First-principles data

* LiCr₂F₆ in C2/c, no. 15: r2SCAN+U cell volume per atom 11.1 A^3/atom
* Li₅Nd₄LuSe₂S₈ in P1, no. 1: r2SCAN meta-GGA cell volume per atom 24.3 A^3/atom
* LaPaO₄ in R3̄m, no. 166: r2SCAN meta-GGA cell volume per atom 14.2 A^3/atom
* SbO₂F in I4/m, no. 87: r2SCAN+rVV10 cell volume per atom 14.1 A^3/atom